Simulation summary

orthorhombic Cd7HgO8 in Cmmm, no. 65 by N12 (remark: doubtful: it includes the strain energy of another functional's geometry) => HgO–CdO mixing energy (Pnma endmembers as reference) 18.47 meV/atom
triclinic Cd5Hg3O8 in P1, no. 1 by r2SCAN+D3(BJ) => HgO–CdO mixing energy (Pnma endmembers as reference) 20.39 meV/atom